Computed values

Q: What does mTASK give for Li2H4O2BrI in Pmm2?
A: The electron band mass is 0.50 m0.

Q: What does SevenNet-l3i5 (machine-learned potential) give for Au4Ag3 in I4/mmm?
A: The polycrystalline shear modulus in the Voigt-Reuss-Hill approximation is 16.90 GPa, the Young's modulus E in the Hill approximation is 48.38 GPa, the elastic stiffness c11 is 153.6 GPa, the elastic stiffness c12 is 98.96 GPa, the elastic stiffness c13 is 106.4 GPa and the elastic stiffness c33 is 127.3 GPa.

Task: estimate the MACE-MPA-0 (machine-learned potential) result for monoclinic BaSrZnO2Br2 in Cm, no. 8.
Answer: polycrystalline shear modulus in the Voigt-Reuss-Hill approximation 15.34 GPa, Young's modulus E in the Hill approximation 40.05 GPa, highest Gamma-point phonon wavenumber of the calculated cell 663.3 cm⁻¹, polycrystalline Poisson's ratio ν (Hill average) 0.305, longitudinal sound velocity vl (polycrystalline) 3.413 km s⁻¹ and speed of sound (shear waves, polycrystal) 1.806 km s⁻¹

Task: estimate the r²SCAN result for B4P2AsSb in R3m.
Answer: electron band mass 0.31 m0